Calculated properties

ordered Hf0.25Ti0.75Si in P21/m, under biaxial strain of +1.5% in the (001) plane by MACE-MPA-0 (machine-learned potential) -> strain-induced change in total energy 6.692 meV/atom, average in-plane stress (σxx + σyy)/2 (tensile > 0) 4.534 GPa